First-principles data

IrRh3Zn (space group C2/m) was studied in r²SCAN, where its formation energy per atom equals -0.11 eV per atom. Within r²SCAN+rVV10, Br8CsScZn2 (space group R-3) is found to have a formation energy per atom of -1.49 eV per atom. Ba2HO6Pu (space group P1) was studied in r²SCAN+U, where its formation energy per atom equals -2.58 eV per atom. Ba2FeS3 (space group Pnma) was studied in r²SCAN+rVV10, where its formation energy per atom equals -1.84 eV per atom. Within r²SCAN, SrSc2Pd9 (space group R-3m) is found to have a formation energy per atom of -0.58 eV per atom. Within r²SCAN, AuBiPd5 (space group P4/mmm) is found to have a formation energy per atom of -0.14 eV per atom. Ga4V2Zr3 (space group Pnma) was studied in r²SCAN, where its formation energy per atom equals -0.56 eV per atom. Within r²SCAN, F7HgNa3 (space group Cm) is found to have a formation energy per atom of -2.08 eV per atom. Ba2Co2O6Sr (space group R-3m) was studied in r²SCAN+U, where its formation energy per atom equals -2.16 eV per atom. Within r²SCAN+rVV10, C17H14FeO3 (space group P-1) is found to have a formation energy per atom of -0.14 eV per atom. Within r²SCAN+U+rVV10, Cl8Mg3Ni (space group R-3m) is found to have a formation energy per atom of -1.87 eV per atom. Y3Te4 (space group I4/mmm) was studied in r²SCAN+rVV10, where its formation energy per atom equals -1.64 eV per atom.